[r2SCAN] Y5Pd2Ga (I4/mcm): plasma frequency ω_p = 2.08 eV, root mean square (RMS) electron velocity on the Fermi surface = 2.07 ×10⁵ m/s, ρλ = 26.2 ×10⁻¹⁶ Ω m², minimum plasma energy ħω_p = 2.02 eV, plasma frequency along the direction where it is highest = 2.20 eV, ρ_0λ along the best axis = 24.2 ×10⁻¹⁶ Ω m²